Calculated properties

InAlP<sub>2</sub> (space group P-4m2) in which Si replaces 6.25% of the Al atoms (6.8×10²⁰ cm⁻³) (ordered alloy, periodic array of neutral dopants, at the undoped r2SCAN lattice, no spin-orbit coupling) was studied in LAK on r2SCAN geometries (remark: the same calculation in HSE06 missed its lab check; the sampled k-points may miss some valleys), where its m*<sub>e</sub>,opt of the undoped host at matched carrier density with jellium compensation equals 0.463 m0 and its unscreened Drude plasma energy with the dopants replaced by jellium at the same free-electron density equals 1.42 eV.
Within TASK on r2SCAN geometries, heavily beryllium-doped AlSb (F-43m, 1.1×10²¹ dopant atoms/cm³ on 6.25% of the aluminum sites) (periodic array of neutral dopants, at the undoped r2SCAN+rVV10 lattice, no spin-orbit coupling) (remark: the same calculation in HSE06 missed its lab check) is found to have an optical mass m<sub>opt</sub> of the pristine host in the rigid-band approximation (RBA) at equivalent hole doping of 0.435 m0 and a ħω_p (unscreened, undoped host in the RBA, equal hole density) of 1.84 eV.
Within TASK on r2SCAN geometries, F-substituted anatase TiO<sub>2</sub> (I41/amd) ([F] = 4.6×10²⁰ cm⁻³, 0.781% of O sites) (periodic array of neutral dopants, at the undoped r2SCAN lattice, no spin-orbit coupling) (remark: the same calculation in HSE06 missed its lab check) is found to have an optical effective mass of the undoped host in the rigid-band approximation at the same electron concentration of 0.811 m0 and a bare plasma frequency ω<sub>p</sub> of the pristine host under rigid-band n-type doping to the same carrier density of 0.881 eV.
c-BN:O (F-43m) with O_N on 6.25% of N sites, 5.3×10²¹ cm⁻³ (periodic array of neutral dopants, at the undoped r2SCAN lattice, no spin-orbit coupling) was studied in HSE06 on r2SCAN geometries (remark: this method missed its lab check), where its optical effective mass of the undoped host in the rigid-band approximation at the same electron concentration equals 0.468 m0 and its bare plasma frequency ω<sub>p</sub> of the pristine host under rigid-band n-type doping to the same carrier density equals 3.96 eV.
Within DFT (r2SCAN), anatase TiO2 (I41/amd) with Ta on 1.56% of the Ti sites (4.6×10²⁰ cm⁻³) (periodic array of neutral dopants, at the undoped r2SCAN lattice, no spin-orbit coupling) (remark: the same calculation in HSE06 missed its lab check) is found to have an optical effective mass of the undoped host in the rigid-band approximation at the same electron concentration of 0.771 m0 and a bare plasma frequency ω<sub>p</sub> of the pristine host under rigid-band n-type doping to the same carrier density of 0.904 eV.
Within LAK on r2SCAN geometries, Si<sub>3</sub>Ge (space group P-4m2) in which Sb replaces 1.04% of the Si atoms (3.8×10²⁰ cm⁻³) (ordered alloy, periodic array of neutral dopants, site beside 2 Si and 2 Ge, at the undoped r2SCAN lattice, site symmetry mm2, no spin-orbit coupling) (remark: the same calculation in HSE06 missed its lab check; another form is close in energy, and other methods may prefer it; the sampled k-points may miss some valleys) is found to have a m*<sub>e</sub>,opt of the undoped host at matched carrier density with jellium compensation of 0.440 m0 and an unscreened Drude plasma energy with the dopants replaced by jellium at the same free-electron density of 1.09 eV.
heavily silicon-doped BAs (F-43m, 1.1×10²¹ dopant atoms/cm³ on 3.12% of the arsenic sites) (periodic array of neutral dopants, at the undoped r2SCAN lattice, no spin-orbit coupling) was studied in HSE06 on r2SCAN geometries (remark: this method missed its lab check), where its optical mass m<sub>opt</sub> of the pristine host in the rigid-band approximation (RBA) at equivalent hole doping equals 0.352 m0 and its ħω_p (unscreened, undoped host in the RBA, equal hole density) equals 2.11 eV.
Within TASK on r2SCAN geometries, InAlP<sub>2</sub> (space group P-4m2) in which Be replaces 3.12% of the In atoms (3.4×10²⁰ cm⁻³) (ordered alloy, periodic array of neutral dopants, at the undoped r2SCAN lattice, no spin-orbit coupling) (remark: the same calculation in HSE06 missed its lab check) is found to have an optical mass m<sub>opt</sub> of the pristine host in the rigid-band approximation (RBA) at equivalent hole doping of 0.580 m0 and a ħω_p (unscreened, undoped host in the RBA, equal hole density) of 0.899 eV.
SiGe (space group F-43m) doped with V to 1.5×10²¹ cm⁻³ (6.25% substitution of Si) (ordered alloy, periodic array of neutral dopants, at the undoped r2SCAN lattice, no spin-orbit coupling) was studied in LAK on r2SCAN geometries (remark: the same calculation in HSE06 missed its lab check), where its optical mass m<sub>opt</sub> of the pristine host in the rigid-band approximation (RBA) at equivalent hole doping equals 0.363 m0 and its ħω_p (unscreened, undoped host in the RBA, equal hole density) equals 2.36 eV.
Within LAK on r2SCAN geometries, Si-doped AlAs (F-43m, 6.8×10²⁰ cm⁻³, 3.12% of Al sites substituted) (periodic array of neutral dopants, at the undoped r2SCAN lattice, no spin-orbit coupling) (remark: the same calculation in HSE06 missed its lab check) is found to have an optical effective mass of the undoped host in the rigid-band approximation at the same electron concentration of 0.432 m0 and a bare plasma frequency ω<sub>p</sub> of the pristine host under rigid-band n-type doping to the same carrier density of 1.48 eV.
2H-MoS<sub>2</sub> (P63/mmc) doped on the S site to Cl/(Cl + S) = 6.25% (2.3×10²¹ cm⁻³) (bulk layered crystal, periodic array of neutral dopants, at the undoped r2SCAN+rVV10 lattice, site symmetry 3m, no spin-orbit coupling) was studied in HSE06 on r2SCAN+rVV10 geometries (remark: this method missed its lab check; another form is close in energy, and other methods may prefer it), where its optical effective mass of the undoped host in the rigid-band approximation at the same electron concentration equals 0.759 m0 and its bare plasma frequency ω<sub>p</sub> of the pristine host under rigid-band n-type doping to the same carrier density equals 2.05 eV.
Be-doped SiGe (F-43m, 7.3×10²⁰ cm⁻³, 3.12% of Si sites substituted) (ordered alloy, periodic array of neutral dopants, at the undoped r2SCAN lattice, no spin-orbit coupling) was studied in DFT (r2SCAN) (remark: the same calculation in HSE06 missed its lab check), where its optical mass m<sub>opt</sub> of the pristine host in the rigid-band approximation (RBA) at equivalent hole doping equals 0.347 m0 and its ħω_p (unscreened, undoped host in the RBA, equal hole density) equals 2.41 eV.
heavily germanium-doped BP (F-43m, 2.7×10²¹ dopant atoms/cm³ on 6.25% of the phosphorus sites) (periodic array of neutral dopants, at the undoped r2SCAN lattice, no spin-orbit coupling) was studied in TASK on r2SCAN geometries (remark: the same calculation in HSE06 missed its lab check), where its optical mass m<sub>opt</sub> of the pristine host in the rigid-band approximation (RBA) at equivalent hole doping equals 0.403 m0 and its ħω_p (unscreened, undoped host in the RBA, equal hole density) equals 3.03 eV.
Within DFT (r2SCAN), heavily beryllium-doped SiGe (F-43m, 1.5×10²¹ dopant atoms/cm³ on 6.25% of the germanium sites) (ordered alloy, periodic array of neutral dopants, at the undoped r2SCAN lattice, no spin-orbit coupling) (remark: the same calculation in HSE06 missed its lab check) is found to have an optical mass m<sub>opt</sub> of the pristine host in the rigid-band approximation (RBA) at equivalent hole doping of 0.390 m0 and a ħω_p (unscreened, undoped host in the RBA, equal hole density) of 3.22 eV.
Within LAK on r2SCAN geometries, H-substituted anatase TiO<sub>2</sub> (I41/amd) ([H] = 4.6×10²⁰ cm⁻³, 0.781% of O sites) (periodic array of neutral dopants, at the undoped r2SCAN lattice, no spin-orbit coupling) (remark: the same calculation in HSE06 missed its lab check) is found to have an optical effective mass of the undoped host in the rigid-band approximation at the same electron concentration of 0.801 m0 and a bare plasma frequency ω<sub>p</sub> of the pristine host under rigid-band n-type doping to the same carrier density of 0.887 eV.
Within DFT (r2SCAN), heavily tellurium-doped BAs (F-43m, 1.1×10²¹ dopant atoms/cm³ on 3.12% of the arsenic sites) (periodic array of neutral dopants, at the undoped r2SCAN lattice, no spin-orbit coupling) (remark: the same calculation in HSE06 missed its lab check) is found to have an optical effective mass of the undoped host in the rigid-band approximation at the same electron concentration of 0.373 m0 and a bare plasma frequency ω<sub>p</sub> of the pristine host under rigid-band n-type doping to the same carrier density of 2.06 eV.
GaAlAs<sub>2</sub> (space group P-4m2) in which Te replaces 3.12% of the As atoms (6.8×10²⁰ cm⁻³) (ordered alloy, periodic array of neutral dopants, at the undoped r2SCAN lattice, no spin-orbit coupling) was studied in TASK on r2SCAN geometries (remark: the same calculation in HSE06 missed its lab check), where its optical effective mass of the undoped host in the rigid-band approximation at the same electron concentration equals 0.337 m0 and its bare plasma frequency ω<sub>p</sub> of the pristine host under rigid-band n-type doping to the same carrier density equals 1.67 eV.
heavily tellurium-doped AlSb (F-43m, 1.1×10²¹ dopant atoms/cm³ on 6.25% of the antimony sites) (periodic array of neutral dopants, at the undoped r2SCAN+rVV10 lattice, no spin-orbit coupling) was studied in DFT (r2SCAN) (remark: the same calculation in HSE06 missed its lab check; the sampled k-points may miss some valleys), where its m*<sub>e</sub>,opt of the undoped host at matched carrier density with jellium compensation equals 0.413 m0 and its unscreened Drude plasma energy with the dopants replaced by jellium at the same free-electron density equals 1.89 eV.